Computed values

Q: What does PET-OMat-S (machine-learned potential) give for AlMoTi$_{2}$C$_{2}$ in No. 186?
A: The formation energy from the elements is -0.67 eV/atom.

Task: estimate the r2SCAN meta-GGA result for ZrVAs in Fmmm.
Answer: D(E) averaged from about 0.4 eV below to about 0.4 eV above E$_{F}$ 0.548 states/eV per atom and max. Γ phonon freq. (computed cell) 307.9 1/cm

Q: What does LDA (VWN) give for stannite ZnCu$_{2}$SiTe$_{4}$ in No. 121?
A: The calculated bandgap energy is 0.15 eV.
In experiments on it, the band gap is 1.47 eV (tetragonal).

Task: estimate the HSE06 hybrid DFT result for In$_{3}$Hg$_{2}$CdSb$_{3}$S$_{3}$ in No. 8.
Answer: V/N 31.4 Å³ per atom

Q: What does DFT (PBEsol) give for Ga2AlNP2 in I-4m2 (-3% uniaxial strain along [001])?
A: The E$_{strain}$ is 4.749 meV/atom and the σ (uniaxial, tension positive) is -2.858 GPa.

Q: What does r2SCAN meta-GGA give for W$_{3}$Ta$_{2}$ in No. 166?
A: The V/N is 16.6 Å³ per atom.

Q: What does DFT-LDA give for In$_{2}$Ca$_{2}$SrAs$_{4}$ in No. 12?
A: The calculated bandgap energy is 0.25 eV.

Q: What does HSE06 hybrid DFT give for K$_{4}$TeSe in No. 123 (remark: without LO-TO splitting)?
A: The maximum zone-center phonon frequency (no LO-TO splitting) is 146 1/cm.

Task: estimate the r2SCAN meta-GGA result for Zn$_{2}$LiNaRb$_{2}$Se$_{4}$ in No. 21.
Answer: conduction-band effective mass 0.22 m₀

Task: estimate the r2SCAN meta-GGA result for ScGaSrS$_{4}$ in No. 125.
Answer: conduction-band effective mass 0.34 m₀

Task: estimate the HSE06 hybrid DFT result for MgKTeI in No. 156.
Answer: conduction-band effective mass 0.23 m₀

Q: What does PET-OMAD-S (machine-learned potential) give for Mg3CdZn4S8 in P3m1?
A: The incompressibility is 65 GPa.

Task: estimate the DFT (PBEsol) result for Co4In3Ge in Pmmm.
Answer: formation energy from the elements 0.04 eV/atom

Task: estimate the PET-OMat-S (machine-learned potential) result for MgBeZn4Se6 in P3m1.
Answer: G$_{VRH}$ 26.12 GPa, Young's modulus (Voigt–Reuss–Hill average) 67.65 GPa, elastic modulus C$_{11}$ 93.43 GPa, elastic modulus C$_{12}$ 36.79 GPa, elastic modulus C$_{13}$ 31.53 GPa and elastic modulus C$_{33}$ 109.1 GPa

Task: estimate the PET-OMat-S (machine-learned potential) result for InSc$_{2}$LuN$_{4}$ in No. 47.
Answer: formation energy from the elements -1.37 eV/atom

Task: estimate the HSE06 hybrid DFT result for SnZn$_{8}$Ge$_{3}$O$_{16}$ in No. 8.
Answer: formation energy from the elements -1.55 eV/atom